DFT results

Q: What does r²SCAN give for a vacancy of C next to a vacancy of Si in 4H-SiC (P63mc) (in its lowest form at each charge) (remark: the spin is unsure; not checked against measurements)?
A: The minimum principal component of the elastic dipole tensor, charge state +1, Fermi level at the valence band maximum (positive for expansion) is -3.1 eV, the intermediate principal value of the elastic dipole tensor (positive = expansive) for charge state +1, Fermi level at the VBM is 0.3 eV and the highest principal component of the elastic dipole tensor, P<sub>max</sub> (charge state +1, Fermi level at the valence band maximum, positive for expansion of the host) is 5.0 eV.

Q: What does HSE give for oxygen-site sulfur adjacent to hafnium-site calcium in monoclinic HfO<sub>2</sub> (No. 14) (ground-state configuration in each charge state) (remark: not checked against measurements)?
A: The P<sub>min</sub> (q = 0), lowest principal value of the elastic dipole tensor P<sub>ij</sub> (P > 0 for expansion) is 12.7 eV, the intermediate principal elastic dipole component, charge 0 (sign convention: positive = expansive) is 17.8 eV and the highest principal component of the elastic dipole tensor, P<sub>max</sub> (charge state 0, positive for expansion of the host) is 30.6 eV.